Calculated properties

- U3Si (C2/m, #12): r2SCAN formation energy -0.20 eV per atom [lab value: U3Si (I4/mcm): formation enthalpy -22 kcal/mol (298 K)]